Calculated properties

We ran r2SCAN+rVV10 on rev-vdW-DF2 geometries on an ordered monolayer of the carboxylic acid C13H26O2 (R-COOH → RCOO* + ½ H2, R = dodecyl) on bare NiAl(110) surface (4.33 molecules per square nanometre, with 1 in the computational cell) (remark: this kind of calculation missed its lab check; such changes were mostly too negative) and found that its Φ_coated − Φ_uncoated is -1.98 eV. When an F atom (bonded to Sn, and to Cu of the surface; one of 3 alike) of intact adsorbed SnF4 on bare Cu(111) (coverage 1.14 per nm²) is calculated with PBEsol ΔSCF on r2SCAN+rVV10 geometries (remark: its lab check passed, but had no case like this; partly dissociated, with a bond stretched by over 18%), the F 1s BE (vs. EF, one-point calibration to experiment) is 683.63 eV. We ran LAK on r2SCAN geometries on an O atom (bonded to 3 In; 3.97 Å from the defect) at an O vacancy with one H 2.5 Å away (charge -1; as H on metal; the missing O was bonded to 1 In and 2 Zn; the metals nearest to the vacant site are Zn at 1.2 Å, In at 1.9 Å, Zn at 2.8 Å, Ga at 3.1 Å and Ga at 3.4 Å) in low-density a-InGaZnO₄ model with ρ = 5.24 g·cm⁻³ (remark: such values missed their lab check; a learned potential made the glass; metals trap two of the electrons, and in HSE06 such forms are almost never as stable as charge +1) and found that its ¹⁷O QCC (C_Q) is 3.89 MHz. When Zn replacing Si near the interface of an amorphous SiO₂ layer on amorphous InGaZnO₄ (a-SiO₂ side, 2.3 Å from interface 1, site with 4 O nearest neighbors) is calculated with hybrid DFT (HSE06) (remark: one site in one model; includes a wider rearrangement of the stack; involves a charge at which the stack's own anions bond to each other; not converged with the cell's size; this method missed its lab check; includes rebonding), the vertical CTL (-1 → 0) referenced to the VBM of a-InGaZnO₄ is 0.45 eV, the ionic relaxation energy in charge state 0 after a vertical transition from charge state -1 is 1.94 eV and the configuration coordinate displacement ΔQ for the 0/-1 transition is 19.4 amu^½ Å. We ran r2SCAN+rVV10 on rescaled rev-vdW-DF2 geometries on N occupying a subsurface interstitial site under the tetragonal MoSi₂(110) surface with mixed Mo/Si termination (N in its lowest-energy position at 2.15–4.3 Å depth, 1.9 atoms nm⁻²) (remark: the same calculation in rev-vdW-DF2 missed its lab check on pure metals) and found that its E_abs = E(host + N) − E(host) − [E(NH₃, gas) − 3/2 E(H₂, gas)] is 3.67 eV and its energy relative to adsorbed N is 4.13 eV. When zinc diffusion via vacancies in TiRu (space group Pm3̄m) (on the Ru sublattice, in a pair with one Ru vacancy) is calculated with DFT (r2SCAN), the Bader charge on Zn in the most stable configuration is -0.58 e, the μ(Zn) in the lowest-energy state is 0 μB, the relaxation volume in the lowest-energy state is -2.2 Å^3, the d_min(Zn-Ti) in the lowest-energy configuration is 2.66 Å and the d_min(Zn-Ru) in the lowest-energy configuration is 3.02 Å. When a defect pair of a substitutional tin dopant and interstitial hydrogen (Sn_Ge–Hᵢ) in Ge-I (at the measured lattice, charge 0, spin 1/2, about C3v symmetry, nucleus: Ge with 4 Ge at 2.44 to 2.45 Å and 1 H at 2.77 Å, 3.97 Å from the atom with the most spin, mean of 3 alike) is calculated with DD-PBE0 on HSE06 geometries (remark: this charge is never the stable one; sensitive to the k-mesh), the Voronoi spin population of the atom is 0.042 electrons. We ran HISS on an O vacancy near the interface of Hf₀.₅Zr₀.₅O₂/SiO₂ on Si(001) (4.6 Å into the amorphous Hf0.5Zr0.5O2 from interface 2, the first interface of SiO2 with Hf0.5Zr0.5O2, at a site bonded to 2 Hf + 1 Zr) (remark: one site in one model; one charge is only metastable; the glass itself may hold the carrier; a nearby site is lower; a lower state of another sort isn't counted; not converged with the cell's size; the same calculation in HSE06 missed its lab check) and found that its (+1/0) charge transition level above the Si VBM is 1.55 eV. When interstitial O close to the interface of Al₂O₃ on the As-terminated (001) surface of In₀.₅Ga₀.₅As (2.9 Å into the amorphous Al2O3 from interface 1, the upper As-terminated (001) face of In0.5Ga0.5As against Al2O3, bonded to 3 Al at charge -2) is calculated with HISS (remark: one site in one model; shallow levels aren't counted; includes a wider rearrangement of the stack; the defect moves or rebonds away from this site), the stable charge state for EF from EV to EC in In₀.₅Ga₀.₅As is -2 e. When an O atom (bonded to 1 In, 1 Ga and 2 Zn; 3.00 Å from the defect) at an O vacancy holding two H (charge +2; as one H on metal and a hydroxyl; the missing O was bonded to 1 In, 1 Ga and 1 Zn; nearest metals Zn at 1.9 Å, Ga at 2.1 Å, In at 2.9 Å, Ga at 3.3 Å and Ga at 3.3 Å) in In-Ga-Zn oxide (amorphous, 1:2:1 metal atomic ratio) is calculated with DFT (r2SCAN) (remark: not checked against measurements; a learned potential made the glass; without the cell's charged background, about 0.2 eV higher per unit of positive charge; with the core hole its sign may differ), the initial-state O 1s binding energy relative to the average for oxygen in the defect-free film is 0.04 eV and the initial-state ΔBE(O 1s) vs. the same atom without the defect is -0.10 eV. When solid Zn(C17H32N3)2 (C17H32N3 has SMILES CCN(CC)C(=NC1CCCCC1)[N-]C1CCCCC1) (crystal of discrete molecules packed in P21/c, 4 f.u. in the primitive cell) is calculated with rev-vdW-DF2, the D_calc is 1.199 g cm⁻³ and the length of the crystallographic unique axis is 9.880 Å. When gaseous Mg(SH)2 (name: bis(sulfanyl)magnesium) is calculated with binary-encounter-Bethe (BEB) theory on G0W0 levels//ωB97X-D3(BJ) (remark: not checked against measurements), the total electron-impact ionization cross section at 10 eV is 0.0887 Å², the total electron-impact ionization cross section at 12 eV is 1.24 Å², the total electron-impact ionization cross section at 15 eV is 3.36 Å², the total electron-impact ionization cross section at 20 eV is 6.40 Å², the total electron-impact ionization cross section at 30 eV is 9.88 Å² and the total electron-impact ionization cross section at 50 eV is 11.8 Å².